Simulation summary

With RPBE//r²SCAN+rVV10, we obtain for the removal of one surface atom as HfCl4(g) on hydroxylated monoclinic HfO2(-111) with terminal and bridging OH coverages of 2.3 and 2.3 per nm², in which 4.6 OH per nm² have been replaced by Cl (1.31 nm² supercell) (remark: not checked against measurements; an upper bound) a ΔE_removal at the most favorable site found, with any ligands drawn from the surface of 3.53 eV.